Simulation summary

We ran r2SCAN on TiNi<sub>6</sub>Si in Fm-3m, #225 and found that its ΔE<sub>f</sub> is -0.40 eV/atom.

We ran r2SCAN on CaLu3Mg2Ga3 in Amm2 and found that its average volume per atom is 22.7 Å³ per atom.

When LuIr<sub>3</sub>B<sub>2</sub> in P6/mmm, #191 (no spin) is calculated with r2SCAN, the shear modulus is 136 GPa and the Young's modulus is 348 GPa.

We ran PBEsol+U+V on MnSn<sub>2</sub>F<sub>6</sub> in P2<sub>1</sub>/c, #14 (element: Mn) and found that its average U value from linear response theory is 6.26 eV, its average metal–ligand intersite Hubbard V from linear response is 1.07 eV and its PBEsol+U+V d-orbital weight at the VBM is 6 %.

We ran PBE on RbNa<sub>2</sub>BO<sub>3</sub> in Pmmn, #59 and found that its ΔE<sub>f</sub> is -1.95 eV/atom.

We ran r2SCAN on Ba<sub>2</sub>GaSbO<sub>6</sub> in Fm-3m, #225 and found that its average volume per atom is 13.1 Å³ per atom.

We ran HSE06 on LiBePO<sub>4</sub> in I-4, #82 and found that its calculated band gap is 8.61 eV.

When NbOsAs in Pnma is calculated with PBE, the ΔE<sub>f</sub> is -0.23 eV/atom.

We ran r2SCAN+U on SrLa<sub>2</sub>FeCrO<sub>7</sub> in P4<sub>2</sub>nm, #102 and found that its total magnetic moment per atom is 0.00 μB per atom.

We ran HSE06 on PtZrSe<sub>2</sub>S<sub>2</sub> in R-3m, #166 and found that its calculated minimum direct band gap is 1.55 eV.

When AgBrF<sub>5</sub> in P4/m, #83 is calculated with r2SCAN+rVV10, the crystal density is 3.64 g/cm^3, the energy relative to the most stable decomposition products is 74 meV/atom and the cohesive energy is 2.35 eV/atom.

When LiSrTeF in P4/nmm, #129 is calculated with r2SCAN, the bulk modulus K is 42 GPa.

We ran r2SCAN on AgNiF<sub>4</sub> in P2<sub>1</sub>/c, #14 and found that its average volume per atom is 11.9 Å³ per atom.

We ran r2SCAN on PtRh<sub>2</sub>O<sub>4</sub> in P2/m, #10 and found that its crystal density is 9.40 g/cm^3, its energy relative to the most stable decomposition products is 137 meV/atom, its cohesive energy is 4.67 eV/atom and its N(E<sub>F</sub>) is 0.50 per eV per atom.

When RbAuUSe3 in Cmcm is calculated with r2SCAN+rVV10, the ΔE<sub>f</sub> is -1.24 eV/atom.

We ran PBE on Th<sub>2</sub>O(AsO<sub>4</sub>)<sub>2</sub> in C2/m, #12 and found that its calculated minimum direct band gap is 4.14 eV.